{"compound": "KTaW2Te3(10-2) slab", "space_group": "P2_1/m", "method": "r2SCAN+rVV10", "WF [eV]": 4.3}